Computed values

In3NPAs [#156] (+0.75% uniaxial strain along [0001]) was studied in PBE, where its mean transverse strain equals -0.202 %.
In2AlPSb2 [#119] was studied in PET-OMAD-S (machine-learned potential), where its bulk modulus equals 51 GPa.
HgZn3S2Se2 [#8] (+1.5% uniaxial strain along [100]) was studied in PBEsol, where its energy relative to the unstrained cell equals 1.086 meV/atom and its uniaxial stress, positive in tension equals 1.243 GPa.
Within PBEsol, TiV2NbO8 [Pm] (+2% biaxial strain in the (010) plane) is found to have a magnetic moment of 0.25 μB/atom.